Computed values

Crystal; Space group; Functional; Remark; Result
Pt2GeSi; P21/c; PET-OMAD-S (machine-learned potential); -; lowest optical phonon frequency at Γ (imaginary shown as negative) 11.47 cm-1
trigonal ordered ZnSe0.5Te0.5; #156; PET-MAD-S 1.6+D3(BJ) (machine-learned potential); -; lowest optical phonon frequency at Γ (imaginary shown as negative) 49.97 cm-1
trigonal InAl2N2P; #156; PET-MAD-S 1.6 (machine-learned potential); -; lowest optical phonon frequency at Γ (imaginary shown as negative) 112.6 cm-1
Sc5InN6; C2/m; PET-OMat-S (machine-learned potential); -; lowest optical phonon frequency at Γ (imaginary shown as negative) 153.2 cm-1
trigonal HfWCN; #156; DFT-PBEsol; -; lowest optical phonon frequency at Γ (imaginary shown as negative) 126.7 cm-1
orthorhombic PdNiGeSi; #26; DFT-PBEsol; -; lowest optical phonon frequency at Γ (imaginary shown as negative) 108.9 cm-1
Co6Cu; R-3m; SevenNet-l3i5 (machine-learned potential); -; lowest optical phonon frequency at Γ (imaginary shown as negative) 53.87 cm-1
trigonal HfTi2N3; #164; DFT-PBEsol; -; lowest optical phonon frequency at Γ (imaginary shown as negative) 148.5 cm-1
trigonal Ga2AlPAs2; #156; PET-OMAD-S (machine-learned potential); -; lowest optical phonon frequency at Γ (imaginary shown as negative) 53.05 cm-1
FeCo2Pt3; C2/m; EAM (force field); -; lowest optical phonon frequency at Γ (imaginary shown as negative) 80.07 cm-1
HfTiN2; Pmmn; DFT-PBE; -; lowest optical phonon frequency at Γ (imaginary shown as negative) 121.1 cm-1
LaSi2NbO8; I-4m2; DFT-PBE; -; "lowest optical phonon frequency at Γ (imaginary shown as negative) 95.78 cm-1; mean clamped-ion dielectric constant 4.625"
monoclinic ordered GaAs0.8Sb0.2; #8; PET-MAD-S 1.6 (machine-learned potential); -; lowest optical phonon frequency at Γ (imaginary shown as negative) 62.96 cm-1
rhombohedral ordered GaP0.8As0.2; #160; MACE-MPA-0 (machine-learned potential); -; lowest optical phonon frequency at Γ (imaginary shown as negative) 51.40 cm-1
rhombohedral ordered ZnSe0.2Te0.8; #160; DFT-PBEsol; -; lowest optical phonon frequency at Γ (imaginary shown as negative) 29.22 cm-1
tetragonal CaSc2CO2; #139; SevenNet-0 (machine-learned potential); -; lowest optical phonon frequency at Γ (imaginary shown as negative) 138.4 cm-1
TiNbGe2; Cmmm; MACE-MPA-0 (machine-learned potential); -; lowest optical phonon frequency at Γ (imaginary shown as negative) -50.24 cm-1
rhombohedral YScAl2N4; #166; MACE-MPA-0+D3(BJ) (machine-learned potential); -; lowest optical phonon frequency at Γ (imaginary shown as negative) 117.0 cm-1
Bh CoPt; #187; MACE-MPA-0 (machine-learned potential); -; lowest optical phonon frequency at Γ (imaginary shown as negative) 133.8 cm-1
tetragonal PtPdSi; #119; PET-OMAD-S (machine-learned potential); doubtful; lowest optical phonon frequency at Γ (imaginary shown as negative) 183.2 cm-1
CdHgSTe; P3m1; SevenNet-l3i5 (machine-learned potential); -; lowest optical phonon frequency at Γ (imaginary shown as negative) 24.60 cm-1
monoclinic InCu3O2; #3; MACE-MPA-0 (machine-learned potential); -; lowest optical phonon frequency at Γ (imaginary shown as negative) 27.50 cm-1
monoclinic Ni3Al4; #12; vdW-DF-cx; -; lowest optical phonon frequency at Γ (imaginary shown as negative) 123.2 cm-1
TaNbFe4Al2; R-3m; MACE-MPA-0 (machine-learned potential); -; lowest optical phonon frequency at Γ (imaginary shown as negative) 135.7 cm-1